Compound  Functional  Shortest interatomic distance to Mo at the top of the lowest hopping barrier [Å]  Perpendicular height at the transition state for the most favourable hop, referenced to the clean surface's highest atom [Å]  net atomic charge from Bader analysis at the saddle of the easiest hop [e]  Absolute Hirshfeld spin moment of the adatom at the saddle point of the easiest hop [μB]
one adsorbed Sb atom on an Mo(110) substrate  r²SCAN+rVV10  2.68  2.24  -0.34  0.00